DFT results

TiWB2 [Amm2], (100) surface by r²SCAN => surface energy 3.73 J/m^2
CaPt3O6 [Immm], (011) surface by r²SCAN => workfunction 6.36 eV